Crystal	Space group	System	Functional	Result
Cd4Te3S	No. 215	-	Stillinger-Weber (force field)	maximum phonon frequency at Γ (simulation cell) 330.5 1/cm; energy relative to the composition-weighted average of CdS and CdTe in their F-43m forms 23.63 meV per atom
ScNbO4	Pmn21	(100) surface, 10.2 Å film	PBEsol	VBM depth below vacuum 6.93 eV